{"compound": "orthorhombic CdPb2S3", "space_group": "No. 71", "method": "PET-OMat-S (machine-learned potential)", "volume [Å³/atom]": 25.0}
{"compound": "In2Ga3P4As", "space_group": "R3m", "method": "r2SCAN meta-GGA", "lowest optical phonon at the zone centre (negative if imaginary) [cm⁻¹]": 40.68}
{"compound": "CuGaCl4", "space_group": "I-4", "method": "GGA-PBEsol", "shear modulus (Hill average) [GPa]": 6.07, "Young's modulus (Hill average) [GPa]": 14.22, "elastic constant C11 [GPa]": 11.93, "elastic constant C12 [GPa]": 0.43, "elastic constant C13 [GPa]": 7.74}
{"compound": "monoclinic C2Si3", "space_group": "No. 12", "method": "r2SCAN meta-GGA", "density [g/cm³]": 2.958, "mean distance to the nearest neighbour [Å]": 1.801, "lattice constant a [Å]": 16.71, "lattice constant b [Å]": 3.160, "lattice constant c [Å]": 4.790, "β of the conventional cell [°]": 105.9}
{"compound": "tetragonal InGa2Al2As5", "space_group": "No. 119", "system": "uniaxial strain ε = -3% along [110]", "method": "HSE06 hybrid DFT", "mean transverse strain [%]": 0.998}
{"compound": "Rb2AcBiS4", "space_group": "P2/m", "system": "at 4 GPa", "method": "r²SCAN+rVV10+SOC", "volume [Å³/atom]": 28.1}
{"compound": "hexagonal Au2Cu3In", "space_group": "No. 187", "system": "in the Au2Ag3In lattice", "method": "r2SCAN meta-GGA", "mean distance to the nearest neighbour [Å]": 2.672, "mean distance from the Cu site to its 12 nearest neighbours [Å]": 2.802}
{"compound": "orthorhombic Cs2Ag2HfSe4", "space_group": "No. 21", "method": "rSCAN", "mean electron mass [m_e]": 0.34}
{"compound": "monoclinic MgCd3Te2SSe", "space_group": "No. 6", "method": "r2SCAN meta-GGA", "volume [Å³/atom]": 30.4}
{"compound": "tetragonal MgGa2PbN4", "space_group": "No. 121", "method": "GGA-PBEsol", "bulk modulus [GPa]": 144}
{"compound": "trigonal BaMgNa2V2O8", "space_group": "No. 147", "method": "PET-OMAD-S (machine-learned potential)", "lowest optical phonon at the zone centre (negative if imaginary) [cm⁻¹]": 37.48}
{"compound": "tetragonal BaIn2O4", "space_group": "No. 141", "method": "r2SCAN meta-GGA", "static permittivity": 10.7}
{"compound": "orthorhombic HfTa3Si2", "space_group": "No. 42", "method": "GGA-PBEsol", "energy of formation [eV/atom]": -0.64}
{"compound": "orthorhombic V5Co", "space_group": "No. 65", "method": "DFT-LDA", "density of states within about 0.2 eV of the Fermi level [states/eV per atom]": 1.033}
{"compound": "orthorhombic TaNb2Mo3", "space_group": "No. 38", "method": "GGA-PBEsol", "lowest optical phonon at the zone centre (negative if imaginary) [cm⁻¹]": 128.0, "electron-phonon coupling constant λ": 0.308, "electrons' mean free path at 300 K [nm]": 12.91}
{"compound": "tetragonal AgPtPd2", "space_group": "No. 123", "method": "PET-OMAD-S (machine-learned potential)", "shear modulus (Hill average) [GPa]": 56.53, "Young's modulus (Hill average) [GPa]": 153.9, "elastic constant C11 [GPa]": 231.2, "elastic constant C12 [GPa]": 152.2, "elastic constant C13 [GPa]": 168.7, "elastic constant C33 [GPa]": 228.8}
{"compound": "orthorhombic YCo2Ni2Sn", "space_group": "No. 65", "method": "PBEsol+SOC", "density of states within about 0.4 eV of the Fermi level [states/eV per atom]": 1.334, "largest spin moment on one atom [μB]": 1.013, "largest orbital moment on one atom, in size [μB]": 0.077}
{"compound": "hexagonal Ca2PtAuP2", "space_group": "No. 187", "system": "+3% isotropic strain within the (001) plane", "method": "optPBE-vdW", "volume [Å³/atom]": 21.7}
{"compound": "full-Heusler MnCo2Ge", "system": "under an applied pressure of 10 GPa", "method": "HSE06 hybrid DFT", "volume [Å³/atom]": 11.1}
{"compound": "tetragonal La2InSn", "space_group": "No. 123", "method": "GGA-PBEsol", "energy of formation [eV/atom]": -0.65}
{"compound": "cubic V6PtSi", "space_group": "No. 200", "method": "PET-OMAD-S (machine-learned potential)", "remark": "without LO-TO splitting", "top optical phonon [cm-1]": 337}
{"compound": "monoclinic Sn2NbTe6", "space_group": "No. 12", "method": "optPBE-vdW", "volume [Å³/atom]": 32.1}
{"compound": "tetragonal aluminium niobate (AlNbO4)", "space_group": "No. 119", "system": "relaxed from the Imm2 structure", "method": "GGA-PBEsol", "energy of formation [eV/atom]": -2.82}
{"compound": "rhombohedral ScAuO2", "space_group": "No. 166", "method": "DFT-LDA", "elastic constant C13 [GPa]": 131.9, "elastic constant C33 [GPa]": 423.5, "elastic constant C44 [GPa]": 19.41, "Poisson's ratio (Hill average)": 0.372}